Relaxed structures from a DFT study of the aqueous cleavage of the Si-N bond of Si(NHSiH3)F2-NHSiH3 (a cluster model of silicon nitride) by HF2⁻ with NH4⁺; 3 further explicit waters, its parts already together

They can include metastable forms and fragments. Learned potentials proposed many of the starting structures.

The reactants' complex (4 F, 19 H, 3 N, 3 O and 3 Si atoms, singlet), relaxed in B3LYP-D4 in a continuum of water:
32
pbc="F F F"
F -1.356 2.468 -0.784
Si -1.743 0.93 -0.42
F -3.276 0.894 -0.93
N -1.758 0.622 1.231
Si -3.02 0.744 2.422
N -0.702 -0.045 -1.31
Si 0.049 0.21 -2.859
F 0.133 -2.55 2.393
F 0.591 -0.309 2.544
N 2.312 0.45 0.552
O 1.519 2.961 -0.611
O 2.466 -1.954 -0.964
O -0.07 -2.738 -0.27
H -0.853 0.32 1.63
H -2.497 1.428 3.63
H -4.142 1.524 1.85
H -3.523 -0.592 2.833
H -0.548 -0.986 -0.914
H 1.491 0.541 -2.743
H -0.078 -1.023 -3.673
H -0.641 1.336 -3.534
H 0.356 -1.489 2.483
H 1.988 1.314 0.07
H 1.65 0.196 1.32
H 2.378 -0.352 -0.113
H 3.238 0.624 0.954
H 0.554 3.02 -0.709
H 1.861 3.076 -1.511
H 2.583 -1.961 -1.925
H 1.565 -2.326 -0.805
H -0.48 -3.569 -0.553
H -0.047 -2.766 0.716

The products' complex (4 F, 19 H, 3 N, 3 O and 3 Si atoms, singlet), relaxed in B3LYP-D4 in a continuum of water:
32
pbc="F F F"
F -0.969 2.479 2.419
Si -0.904 1.546 1.077
F -0.412 2.918 0.166
N -2.258 1.28 0.043
Si -3.543 0.134 0.305
N 0.265 -2.284 1.442
Si 1.573 -2.356 2.587
F -1.331 0.18 2.014
F 0.563 0.876 0.805
N 1.169 -1.431 -1.186
O 1.105 2.375 -2.047
O 3.124 0.677 -1.167
O -0.753 0.287 -2.411
H -2.478 2.044 -0.596
H -3.056 -1.263 0.198
H -4.225 0.294 1.614
H -4.542 0.368 -0.769
H -0.403 -1.523 1.597
H 2.443 -3.498 2.21
H 1.152 -2.542 4.003
H 2.336 -1.089 2.499
H 2.49 1.344 -1.521
H 1.435 -2.239 -1.756
H 1.976 -0.778 -1.109
H 0.618 2.716 -1.266
H 0.393 -0.912 -1.652
H 3.817 0.605 -1.841
H 1.256 3.142 -2.62
H -0.255 -3.154 1.31
H 0.863 -1.758 -0.232
H -1.325 0.524 -1.653
H -0.121 1.038 -2.461

An intermediate (4 F, 19 H, 3 N, 3 O and 3 Si atoms, singlet), relaxed in B3LYP-D4 in a continuum of water:
32
pbc="F F F"
F -0.211 2.575 1.027
Si -0.872 1.524 -0.123
F -2.019 1.074 0.957
N -0.993 2.748 -1.311
Si -1.534 2.599 -2.953
N 0.662 0.51 -0.017
Si 2.154 1.182 -0.797
F -1.52 0.369 -1.226
F 1.102 -0.245 2.475
N -1.248 -1.454 2.605
O 2.435 -2.288 1.577
O 0.97 -2.345 -0.706
O -1.705 -2.218 -0.092
H -0.698 3.679 -1.023
H -0.717 1.64 -3.737
H -1.397 3.944 -3.57
H -2.955 2.182 -3.061
H 0.873 0.309 1.011
H 2.37 2.544 -0.277
H 3.26 0.277 -0.429
H 1.914 1.179 -2.252
H 1.419 -2.795 -1.436
H -1.977 -0.811 2.93
H -1.226 -2.269 3.225
H 2.302 -3.033 2.18
H -0.306 -0.964 2.616
H 1.561 -2.435 0.088
H 1.954 -1.518 1.994
H 0.525 -0.433 -0.425
H -1.467 -1.761 1.627
H -1.887 -1.366 -0.529
H -0.771 -2.402 -0.347

An intermediate (4 F, 19 H, 3 N, 3 O and 3 Si atoms, singlet), relaxed in B3LYP-D4 in a continuum of water:
32
pbc="F F F"
F 0.534 -2.188 -2.954
Si -0.053 -1.219 -1.775
F -1.633 -1.427 -2.369
N -0.543 -2.172 -0.271
Si 0.649 -3.306 0.495
N -0.176 0.478 -1.91
Si -1.497 1.387 -2.568
F 1.525 -1.125 -1.091
F -1.146 -0.498 1.602
N -1.333 2.108 1.228
O 2.489 0.649 0.829
O 0.999 -0.078 3.025
O 1.115 2.865 0.063
H -0.814 -1.449 0.491
H 1.566 -2.521 1.334
H 1.348 -4.042 -0.576
H -0.162 -4.228 1.319
H 0.619 1.026 -1.587
H -1.086 2.814 -2.546
H -1.817 1.013 -3.968
H -2.739 1.257 -1.764
H 1.306 -0.919 3.395
H -2.143 2.378 0.66
H -1.431 2.54 2.152
H -1.424 -2.666 -0.464
H -0.449 2.451 0.78
H 0.164 -0.299 2.531
H 2.007 0.37 1.646
H 2.212 0.003 0.152
H -1.298 1.053 1.338
H 1.678 2.096 0.347
H 1.532 3.647 0.456

An intermediate (4 F, 19 H, 3 N, 3 O and 3 Si atoms, singlet), relaxed in B3LYP-D4 in a continuum of water:
32
pbc="F F F"
F -3.143 0.917 0.426
Si -1.607 1.14 -0.235
F -1.791 -0.214 -1.227
N 0.205 1.335 -0.927
Si 0.438 2.33 -2.407
N -0.853 -0.026 1.141
Si -1.921 -0.522 2.505
F -2.184 2.163 -1.445
F -1.304 2.444 0.793
N -0.55 -3.055 -0.799
O 3.025 -0.906 0.944
O 1.441 -1.27 -1.234
O 1.654 1.305 1.75
H 0.789 1.714 -0.167
H 0.043 3.722 -2.124
H -0.33 1.723 -3.509
H 1.886 2.276 -2.719
H -0.492 -0.871 0.682
H -2.444 0.69 3.16
H -2.981 -1.403 1.982
H -1.064 -1.275 3.45
H 0.61 0.391 -1.106
H -0.526 -3.881 -1.401
H 2.508 -1.083 0.116
H -1.407 -2.543 -1.022
H -0.645 -3.396 0.161
H 3.939 -0.772 0.651
H 2.246 0.54 1.538
H 1.87 -1.49 -2.073
H 0.729 -1.979 -1.086
H -0.005 0.441 1.524
H 1.865 1.559 2.661

An intermediate (4 F, 19 H, 3 N, 3 O and 3 Si atoms, singlet), relaxed in B3LYP-D4 in a continuum of water:
32
pbc="F F F"
F -1.921 2.038 -1.324
Si -0.229 1.673 -1.328
F 0.028 2.95 -2.339
N -0.161 1.94 0.374
Si -1.482 2.308 1.421
N -0.576 0.127 -2.056
Si -2.074 -0.318 -2.812
F 1.486 1.339 -1.388
F 2.351 0.488 2.486
N -0.518 -1.673 0.4
O -0.031 -0.722 3.007
O 2.872 -0.217 0.266
O 2.068 -2.815 -0.108
H 0.744 1.82 0.826
H -2.14 3.605 1.114
H -2.539 1.263 1.428
H -0.934 2.401 2.801
H 0.24 -0.385 -2.394
H -3.153 -0.534 -1.815
H -1.834 -1.608 -3.512
H -2.562 0.66 -3.817
H 2.574 0.175 1.511
H -1.329 -2.298 0.38
H -0.615 -0.959 -0.349
H 0.349 -2.216 0.215
H -0.44 -1.228 1.343
H 0.806 -0.218 2.908
H -0.632 -0.13 3.484
H 2.603 -1.157 0.118
H 2.353 0.326 -0.372
H 2.443 -3.454 0.52
H 2.254 -3.184 -0.987

An intermediate (4 F, 19 H, 3 N, 3 O and 3 Si atoms, singlet), relaxed in B3LYP-D4 in a continuum of water:
32
pbc="F F F"
F 1.109 -0.043 2.344
Si 0.687 -0.173 0.703
F 0.398 -0.387 -0.987
N 1.908 -1.769 0.61
Si 1.93 -2.73 -0.91
N -0.735 -1.217 1.1
Si -1.056 -1.889 2.656
F -0.163 1.286 0.722
F 2.12 0.709 0.278
N -1.78 1.193 -1.79
O -3.09 0.296 0.574
O 1.937 3.118 -0.955
O -0.671 3.773 -1.51
H 2.855 -1.425 0.812
H 2.51 -1.899 -1.98
H 0.556 -3.178 -1.2
H 2.795 -3.91 -0.67
H -1.022 -1.827 0.333
H -2.221 -2.808 2.535
H -1.399 -0.839 3.647
H 0.069 -2.688 3.227
H 1.682 -2.378 1.405
H -1.443 2.182 -1.734
H -0.96 0.566 -1.722
H -2.398 0.974 -0.978
H -2.277 1.036 -2.671
H -3.189 1.005 1.227
H -2.247 -0.171 0.828
H 1.984 2.238 -0.519
H 2.506 3.043 -1.735
H -0.679 4.344 -2.292
H 0.284 3.566 -1.348

An intermediate (4 F, 19 H, 3 N, 3 O and 3 Si atoms, singlet), relaxed in B3LYP-D4 in a continuum of water:
32
pbc="F F F"
F 2.303 0.433 1.58
Si 1.251 -0.413 0.547
F 2.032 -1.875 0.937
N 0.479 1.143 0.031
Si 1.148 2.707 0.326
N 2.65 -0.26 -0.891
Si 2.181 -0.669 -2.579
F 0.274 -1.289 -0.574
F 0.133 -0.699 1.815
N -2.007 1.224 1.54
O -1.758 -2.627 2.001
O -3.476 -0.973 0.571
O -2.089 -0.859 -1.848
H -0.021 1.086 -0.857
H 1.064 3.079 1.762
H 0.357 3.701 -0.451
H 2.572 2.854 -0.093
H 3.028 0.693 -0.854
H 0.988 0.119 -2.936
H 3.312 -0.289 -3.457
H 1.955 -2.124 -2.655
H -2.951 -1.657 1.049
H -2.477 2.117 1.364
H -1.831 1.13 2.544
H -1.004 -2.003 1.918
H -1.087 1.188 1.02
H -3.08 -0.951 -0.331
H -1.467 -3.434 1.55
H 3.432 -0.858 -0.598
H -2.616 0.431 1.215
H -1.207 -0.961 -1.432
H -2.086 0.036 -2.217
